DFT results

compound & functional & barrier height for electrons going from AlAs$_{0.9375}$P$_{0.0625}$ to Al$_{0.9375}$Ga$_{0.0625}$As [eV] & barrier height for holes going from AlAs$_{0.9375}$P$_{0.0625}$ to Al$_{0.9375}$Ga$_{0.0625}$As [eV] & computed bandgap of AlAs$_{0.9375}$P$_{0.0625}$ [eV] & computed bandgap of Al$_{0.9375}$Ga$_{0.0625}$As [eV] \\
\hline
AlAs0.9375P0.0625/Al0.9375Ga0.0625As on GaAs(001) & HSE06 with spin–orbit coupling & 0.0525 & -0.0709 & 1.99 & 1.97 \\